Hf3UN4 [Pm-3m] | DFT-LDA | speed of sound (longitudinal, polycrystalline): 5.981 km/s | transverse sound velocity v$_{t}$ of the polycrystalline aggregate: 3.442 km/s | Debye temperature from elastic wave velocities: 500.0 K
La2Co2PbGe3Si2 [C2] | GGA-PBEsol | speed of sound (longitudinal, polycrystalline): 4.795 km/s | transverse sound velocity v$_{t}$ of the polycrystalline aggregate: 2.722 km/s | Debye temperature from elastic wave velocities: 339.4 K
strontium indate [Fd-3m, No. 227] | r²SCAN | speed of sound (longitudinal, polycrystalline): 5.346 km/s | transverse sound velocity v$_{t}$ of the polycrystalline aggregate: 2.275 km/s | Debye temperature from elastic wave velocities: 309.3 K
ZnBe$_{3}$TeS$_{3}$ [R3m, No. 160] | r²SCAN | speed of sound (longitudinal, polycrystalline): 6.293 km/s | transverse sound velocity v$_{t}$ of the polycrystalline aggregate: 3.666 km/s | Debye temperature from elastic wave velocities: 465.1 K